Calculated properties

GaAs, point defect Ag_Ga, charge -1, spin 1/2, about C1 symmetry, nucleus: Ag with 4 As at 2.51 to 2.55 Å, part of the defect, 2.55 Å from the atom with the most spin; r2SCAN on HSE06 geometries (remark: sensitive to the k-mesh); net spin within the atom's Voronoi cell 0.131 electrons
low-cristobalite SiO2(101) (single-silanol coverage: 4.9 nm⁻²), band of the bend of OH bonded to Si (mixed with the symmetric Si-O stretch of OH bonded to Si; the 3rd highest in wavenumber of 3 such; one mode per cell) at the reacting site after the step Si-O-H* + HfCl4 → Si-O-HfCl3* + HCl (earlier: SiCl4 binds at O-H and loses Cl as HCl, then H2O replaces the grafted group's Cl with OH, releasing HCl (three times)), 1.6 nm² surface cell; rev-vdW-DF2 (remark: not checked against measurements; the product may have lower forms); per-cell infrared absorption intensity for light polarized normal to the surface 8.6 km/mol
non-crystalline In–Ga–Zn oxide with [In]:[Ga]:[Zn] = 10:1:1, In atom (bonded to 6 O; to 5 O without the defect; 3.57 Å from the defect) at an O vacancy (charge 0; the missing O was bonded to 3 In; nearest metals In at 2.1 Å, In at 2.2 Å, In at 2.8 Å, In at 3.6 Å and In at 3.6 Å); DFT (r2SCAN) (remark: not checked against measurements; a learned potential made the glass; it may ionize in a larger cell; includes a lasting rearrangement of the glass; with the core hole its sign may differ); initial-state contribution to the In 1s binding energy shift from the average over In atoms in the defect-free film 0.19 eV; initial-state ΔBE(In 1s) vs. the same atom without the defect 0.01 eV
gas-phase dissociation BCl(NMe2)⁺ → BCl + NMe2⁺ (rearranged); ωB97M-V//ωB97X-D3(BJ) (remark: not checked against measurements); dissociation energy at 0 K 3.04 eV
cubic diamond (C), nearest-neighbor O_C–Sn_C pair, charge +1, spin 1/2, about Cs symmetry, nucleus: C with 4 C at 1.51 to 1.56 Å, 1.51 Å from the atom with the most spin; hybrid DFT (HSE06); ¹³C hyperfine tensor eigenvalue with the smallest absolute value -18.8 MHz; middle principal component of the carbon-13 HFC tensor (ordered by magnitude) -19.5 MHz; largest-magnitude principal value of the ¹³C hyperfine tensor -21.4 MHz; core-polarization contribution to the ¹³C isotropic hyperfine coupling constant 2.94 MHz
the aqueous cleavage of the Ti-O bond of Ti(OH)3-OSi(OH)3 (a cluster model of a silicate of Ti) by HF, 3 further explicit waters, etchant at 1 mol/L, a path on which the metal first binds the new group; ωB97M-V/C-PCM//B3LYP-D4 (remark: this method missed its lab check; includes the metal's uptake of water; the metal may hold too few waters; forms with a further bridge, which can be much lower, were left out); ΔG(separated reactants → product complex) at 25 °C -12.2 kJ/mol
O/Cu(111), least strongly bound atom of the O adlayer (9.9 nm⁻², 5 per cell), lowest-energy site, other adatoms remaining on the surface; rev-vdW-DF2 (remark: the layer reconstructs the surface, and other reconstructions may be lower; metastable, as a structure with a displaced host atom lies over 1 eV lower); lowest of the three vibrational frequencies of O (host atoms fixed) 259 cm-1; second lowest of the three O normal-mode frequencies in a rigid host 418 cm-1; frozen-host frequency of the hardest of the three vibrational modes of the oxygen atom 571 cm-1
rhombohedral perovskite LaAlO3, point defect Fe_Al, lowest formation energy configuration for each q; DFT (r2SCAN) (remark: the spin is unsure; not checked against measurements); (+/0) level relative to the valence band maximum 1.04 eV
Al (space group Fm-3m), I trapped at a vacancy; PBEsol on rescaled r2SCAN geometries (remark: not checked against measurements; the small cell strains the interstitial, raising its energy); base-10 logarithm of the number of vacancies per host atom needed to bind half of the iodine atoms at 100 °C -47.6; base-10 logarithm of the number of vacancies per host atom needed to bind half of the iodine atoms at 400 °C -25.9; base-10 logarithm of the number of vacancies per host atom needed to bind half of the iodine atoms at 800 °C -15.8
a-In-Ga-O (cation ratio In:Ga = 1:5), In atom (bonded to 5 O; to 6 O without the defect; 3.74 Å from the defect) at interstitial H (charge -1; as H on metal; nearest metals Ga at 1.6 Å, Ga at 2.3 Å, Ga at 2.4 Å, Ga at 2.8 Å and Ga at 3.0 Å); HSE06 on r2SCAN geometries (remark: such values missed their lab check, which had only other elements; a learned potential made the glass; usually not the lowest form at this charge); C_Q(¹¹⁵In) 362 MHz
a free-standing (101) film of 6 cation layers cut from rutile (P42/mnm) GeO2, 2×1 cell, with 6 H2O taken up on each face per 46 Å² cell; r2SCAN on r2SCAN+rVV10 geometries (remark: not checked against measurements); 0 K formation energy E_f relative to bulk rutile (P42/mnm) and H2O(g) -202.5 meV per cation
Cl atom at the [1-100]-axis symmetric tilt grain boundary on the (11-24) plane of hcp Ru, 0.65 nm² per solute atom; DFT (PBEsol) (remark: the same calculation in r2SCAN missed its lab check); solute binding energy at the most stable site relative to a substitutional site in bulk Ru, negative if bound -1.93 eV
gaseous AlMeF2, name: difluoro(methyl)aluminium; binary-encounter-Bethe (BEB) theory on Hartree-Fock orbitals with an ωB97M-V threshold (remark: this method missed its lab check); maximum total electron-impact ionization cross section 6.87 Å²
grain boundary diffusion of N along the Σ5 (210)[001] symmetric tilt grain boundary in fcc Ir; RPBE (remark: the same calculation in r2SCAN missed its lab check); interstitial N Em ∥ [001] 0.53 eV; interstitial N Em ∥ [1-20] 1.12 eV
OH-terminated amorphous InGaZnO4 (6.9 OH nm⁻²), O atom (in C4H11O3Si; bonded to C and Si) of the adsorbed product of the step O-Si(OEt)3* + H2O → O-Si(OH)(OEt)2* + EtOH (earlier: Si(OEt)4 binds at O-H and loses OEt as EtOH), adsorbed at an areal density of 0.86/nm²; PBEsol ΔSCF on r2SCAN+rVV10 geometries (remark: not checked against measurements; one small patch, and a learned potential made the glass; the surface is metastable, as it has a lower form; the product may have lower forms); O 1s BE shift from O bonded to C and Si in TEOS vapor -1.19 eV
GaMe3 adsorbed on GaN(0001), with three Cl for every four top Ga atoms, coverage 0.95 per nm², reacted: split into GaC2H6Cl (with Cl from the surface, unbound) and CH3 (on Ga), 1 Ga-C bond opened; HSE06-D3//r2SCAN+rVV10 (remark: not checked against measurements; the slab has an unscreened polarization field; other products may be lower); reactive adsorption energy relative to the gas-phase molecule (negative = exothermic) -0.91 eV
a-Ga-Zn-O (cation ratio Ga:Zn = 1:5), Ga atom (bonded to 4 O; 3.23 Å from the defect) at interstitial H (charge +1; as a hydroxyl; nearest metals Zn at 2.4 Å, Ga at 2.5 Å, Zn at 2.6 Å, Zn at 2.6 Å and Zn at 2.8 Å); DFT (r2SCAN) (remark: such values missed their lab check; a learned potential made the glass; includes a lasting rearrangement of the glass); gallium-71 quadrupolar coupling C_Q -4.6 MHz; quadrupole asymmetry parameter η 0.09
SiHCl3 adsorbed on Ni-terminated δ-Ni2Si(100) (axes b < a < c) precovered with 22.9 Ni per nm², supercell area of 1.05 nm²; optB88-vdW//rev-vdW-DF2 (remark: the same calculation in rev-vdW-DF2 missed its lab check on clean surfaces; an adsorbed state may be short-lived; it may split as it lands); energy of adsorption (negative = exothermic) -1.03 eV
Hf0.5Zr0.5O2/SiO2/Si(001), Si atom (bonded to 1 H at 1.45 Å and 3 O at 1.59 to 1.69 Å; bonded to the added H; 2.3 Å into the amorphous SiO2 from the SiO2/Hf0.5Zr0.5O2 interface nearest the channel's lower face) at interstitial H (charge -1; 2.5 Å into the amorphous SiO2 from the SiO2/Hf0.5Zr0.5O2 interface nearest the channel's lower face) in a stack; HSE06 ΔSCF (remark: atoms' shifts narrowly missed their lab check; one small model of the interface; atoms move off their sites; the frozen core made Si's shifts 12% too large in test molecules; includes this model's interface dipole); Si 2p XPS chemical shift from the mean binding energy inside the defect-free silicon 3.42 eV
Ge-Ge bond-breaking attack of NH2O⁻(aq) on the Ge(GeH3)3-GeH3 cluster model of germanium, adduct-free direct pathway, 1 M etchant, 3 added explicit waters; ωB97M-V/C-PCM//B3LYP-D4 (remark: this method missed its lab check); relative Gibbs energy of the pre-reactive complex (25 °C, separated reactants as zero) 38.3 kJ/mol; Gibbs free energy of the intermediate (bond cleaved, new group on the central atom) relative to the separated reactants at 25 °C 78.2 kJ/mol; Gibbs free energy of the second transition state (H transfer) relative to the separated reactants at 25 °C 135.1 kJ/mol; ΔG(separated reactants → product complex) at 25 °C 57.0 kJ/mol
bond-breaking step that turns adsorbed Ru(C2H5)F4 into adsorbed Ru(C2H4)F4 plus hydrogen adatom on Al/Ru-terminated RuAl(110); rev-vdW-DF2 (remark: this method puts whole depositions too far uphill); reaction energy with each species adsorbed separately -0.32 eV
non-crystalline In–Ga–Zn oxide with [In]:[Ga]:[Zn] = 3:1:1, In atom (bonded to 6 O at 2.10 to 2.45 Å), defect-free, melt-quenched sample 6; DFT (r2SCAN) (remark: such values missed their lab check, which had only other elements; a learned potential made the glass); C_Q(¹¹⁵In) -141 MHz; quadrupole asymmetry parameter η 0.81
silicon substituted for carbon near the interface of SiO2 with the (11-20) face of 4H-SiC, in 4H-SiC, 0.5 Å from interface 1, site coordinated by 4 Si; hybrid DFT (HSE06) (remark: one site in one model; a metastable level; includes a wider rearrangement of the stack; involves a charge that breaks a bond of the interface's own; this method missed its lab check; includes rebonding); vertical transition level for charge +2 to +1 above the VBM of 4H-SiC 1.82 eV; lattice relaxation energy following the vertical +2 → +1 transition 0.93 eV; vertical transition level for charge +1 to +2 above the VBM of 4H-SiC -0.12 eV; lattice relaxation energy following the vertical +1 → +2 transition 1.00 eV; mass-weighted displacement ΔQ between charge states +2 and +1 14.0 amu^½ Å
Cu2O (space group Pn-3m), nearest-neighbor N_O–Zn_Cu pair, lowest formation energy configuration for each q; hybrid DFT (HSE06) (remark: not checked against measurements); minimum principal component of the elastic dipole tensor for q = 0 (positive = expansive) 0.5 eV; intermediate eigenvalue of the elastic dipole tensor in charge state 0 (positive for lattice expansion) 0.5 eV; maximum eigenvalue of the elastic dipole tensor Pij for q = 0 (positive = expansive) 1.1 eV